r²SCAN+rVV10 predicts that the band of the bend of OH bonded to Si (the highest in wavenumber of 3 such; one mode per cell) at the reacting site before the step O-H* + SiMe3(OEt) → O-SiMe2(OEt)* + CH4 on amorphous SiO2 with 4.1 OH per nm² (1.5 nm² cell) (remark: such values missed their lab check in r2SCAN+rVV10; one small patch, and a learned potential made the glass) has a wave number (harmonic) of 1142 1/cm and a harmonic frequency of the deuterated isotopologue (D replacing H) of 856 1/cm.